First-principles data

We ran HSE06 on Y on Ca's site next to interstitial H in CaF2 [Fm-3m] (remark: the host may rearrange around Y_Ca–H_i(-2)) and found that its net spin moment (charge -2) is 0 μB.
We ran r²SCAN on MgHfZrPd (1 0 0) [P4mm] (outermost layer half a plane of ZrPd, subsurface MgHf) and found that its tensile surface stress averaged over directions is 2.2 N/m.
When ScHf3Se8 [C2/m] is calculated with r²SCAN+rVV10, the energy of formation is -1.52 eV per atom.
We ran r²SCAN+rVV10 with HSE06 band edges on the H_i defect in Rb2Pd3Se4 [Fddd] and found that its zero phonon line (hole capture at charge 0) is 0.90 eV, its relaxation energy (hole capture at charge 0) is 0.06 eV, its emission peak if radiative (hole capture at charge 0) is 0.84 eV and its emission width at 300 K (hole capture at charge 0) is 0.13 eV.
When the P_Si-Ti_Hf associate in HfSiO4 [I41/amd] is calculated with r²SCAN, the transition level above valence band (+1/0) is 3.00 eV, the transition level above valence band (0/-1) is 5.13 eV, the transition level above valence band (-1/-2) is 4.99 eV and the transition level above valence band (-2/-3) is 5.61 eV.
When inverse spinel NiGa2O4 (1 0 0) [P4122] (outermost layer half a plane of O, subsurface half a plane of Ga2O2 and NiGa3O4) is calculated with r²SCAN+U, the moment within spheres of topmost atoms (Ni) is 1.65 μB.
When the Ba_K defect in K4SnO4 [P-1] (site 2i at 0.26 0.91 0.33, in the growth that favours it most) is calculated with r²SCAN with HSE06 band edges (remark: further charges may be stable), the formation energy with Fermi level at valence band top (charge +1) is -2.67 eV.
We ran r²SCAN on alpha-BiNbO4 (1 0 0) (outermost layer 2 O, subsurface NbO2) and found that its surface energy is 0.82 J/m².
When Sn on Bi's site in Bi2S6O21 [P-1] (site 2i at 0.09 0.09 0.27) is calculated with r²SCAN+rVV10 with HSE06 band edges (remark: further charges may be stable), the transition level above valence band (+1/-1) is 2.38 eV and the transition level below conduction band (+1/-1) is 3.64 eV.
We ran r²SCAN on Pd5SnSi (1 0 1) [P4/mmm] (outermost layer Pd, subsurface Pd and Pd and, on the other side, outermost layer Pd, subsurface Pd and SnSi) and found that its mean surface energy is 1.54 J/m² and its mean tensile surface stress averaged over directions is 1.6 N/m.
We ran DD-RSH-CAM on O vacancy in HfTi3O8 [P-1] (site 2i at 0.42 0.63 0.65) (remark: further charges may be stable) and found that its transition level above valence band (+2/+1) is 3.56 eV and its transition level below conduction band (+2/+1) is 1.30 eV.
When the (100) surface of MgNb2O6 [Pbcn] (ending in half a plane of Mg over O) is calculated with r²SCAN, the outer atoms move out from slab middle (Mg) is -0.56 Å.
When the Ba_i defect in BaAs2O6 [C2/c] is calculated with HSE06 (remark: further charges may be stable), the transition level above valence band (+2/0) is 3.01 eV and the transition level below conduction band (+2/0) is 2.00 eV.
When BiCuSF2 (1 3 0) [Cmcm] (outermost layer S, subsurface Bi, from the bulk band edges) is calculated with HSE06, the ionization potential is 6.23 eV.
When MnHf3Se8 [R-3m] is calculated with r²SCAN+rVV10, the layer work function is 5.78 eV, the layer net moment is 3.06 μB per formula unit, the layer thickness between outermost nuclei is 3.16 Å, the layer strain when freed is 0.0 %, the layer spacing in the crystal is 6.30 Å and the shortest contact between layers is 3.79 Å.
When Ni2Ga (10-10) [P63/mmc] (outermost layer half a plane of Ni, subsurface NiGa) is calculated with r²SCAN, the tensile surface stress averaged over directions is 2.2 N/m.
When the Vac_Mo^× defect in D019 MoRh3 (Mo-rich) is calculated with r²SCAN, the defect formation energy is 2.35 eV.
When the F_O defect in MgTi2O2(PO4)2 [P21/c] (site 4e at 0.23 0.16 1.0, in the growth that favours it most) is calculated with r²SCAN with HSE06 band edges (remark: further charges may be stable; Its formation energy is below zero at every Fermi level, so either the crystal takes up this defect in bulk, or a competing phase that would limit it isn't listed), the formation energy with Fermi level in mid gap is -1.28 eV.
We ran r²SCAN on La2Pd4GaSi3 (1 0 0) [P-4m2] (outermost layer LaPd2Si2, subsurface LaPd2GaSi) and found that its work function is 3.92 eV.
When the Vac_Sr defect in SrSi7P10 [P1] is calculated with r²SCAN with HSE06 band edges (remark: further charges may be stable), the zero phonon line (hole capture at charge -2) is 0.75 eV, the relaxation energy (hole capture at charge -2) is 0.19 eV, the mean phonon energy (hole capture at charge -2) is 40 meV, the lower bound on the Huang Rhys factor (hole capture at charge -2) is 4.6, the classical barrier to nonradiative capture (hole capture at charge -2) is 0.42 eV and the emission peak if radiative (hole capture at charge -2) is 0.56 eV.
When Zr2TiN (1 0 1) [Immm] (outermost layer Zr, subsurface TiN) is calculated with r²SCAN, the tensile surface stress averaged over directions is 1.3 N/m.
We ran r²SCAN on the (100) surface of La3Ni4Ge4 [Immm] (ending in La3Ni4Ge4 over La3Ni4Ge4) and found that its outer atoms move out from slab middle (La) is -0.13 Å.
When Zr on Lu's site in Lu2Ge2O7 [P-1] (site 2i at 0.24 0.84 0.84, in the growth that favours it most) is calculated with r²SCAN with HSE06 band edges (remark: further charges may be stable), the formation energy with Fermi level at valence band top (charge +1) is -2.72 eV.
When a random alloy of Ge0.896Sn0.104Se [Pnma] is calculated with HSE06, the calculated band gap is 1.39 eV.